Simulation summary

Within SevenNet-l3i5+D3(BJ) (machine-learned potential), tetragonal Sr2ScBiO6 [#123] is found to have a volume of 14.4 Å³ per atom.

monoclinic Hf2ZrSe4Te2 [#12] (biaxially strained by +4.5% in the (100) plane, cell otherwise fixed) was studied in PBE+D3(BJ), where its mean distance to the nearest neighbour equals 2.730 Å, its shortest distance from Se to its first shell of neighbours equals 2.671 Å and its longest distance from Se to its first shell of neighbours equals 2.726 Å.

Within PBE, NaMgAs [P4/nmm] (+1.5% uniaxial strain along [001], other dimensions held) (remark: doubtful) is found to have a mean electronic relative permittivity of 8.745.

GaInO3 [R3c] was studied in WC, where its calculated smallest direct gap equals 1.539 eV. In experiments on GaInO3 (β-Ga2O3 type, C2/m), the band gap is 3.3 eV (approximate).

monoclinic ordered Sc0.5In0.25Al0.25N [#10] (+2.25% strain along [001], no Poisson relaxation) was studied in PBE, where its mean distance to the nearest neighbour equals 2.219 Å, its shortest distance from Sc to its first shell of neighbours equals 2.214 Å and its longest distance from Sc to its first shell of neighbours equals 2.349 Å.

Within LDA, hexagonal GaTe [#194] (cell parameters taken from GaSe) is found to have a density of states within about 0.2 eV of the Fermi level of 0.051 states/eV per atom.

monoclinic ordered Si0.5Ge0.125Sn0.375 [#3] (uniaxial strain ε = +2% along [010]) was studied in PBEsol, where its volume equals 25.5 Å³ per atom.

orthorhombic ordered InP0.75As0.25 [#38] was studied in r2SCAN (remark: without LO-TO splitting), where its top optical phonon equals 322 cm⁻¹.

orthorhombic Mg2H2GeO5 [#44] was studied in PBEsol, where its lattice constant a equals 8.718 Å, its lattice constant b equals 10.95 Å, its lattice constant c equals 5.160 Å, its density equals 2.741 g/cm³, its mean distance to the nearest neighbour equals 1.523 Å and its shortest distance from Ge to its first shell of neighbours equals 1.743 Å.

Within revTPSS, HfGeZr2O8 [P-42m] is found to have a calculated smallest direct gap of 3.931 eV.

CsKPdBr4 [Pmmm] was studied in r²SCAN+SOC, where its volume equals 38.5 Å³ per atom.

TiGeSi2N4O2 [P1] was studied in PBE, where its lattice constant a equals 5.096 Å, its lattice constant b equals 5.511 Å, its lattice constant c equals 5.529 Å, its density equals 3.185 g/cm³, its mean distance to the nearest neighbour equals 1.712 Å and its shortest distance from Ge to its first shell of neighbours equals 1.787 Å.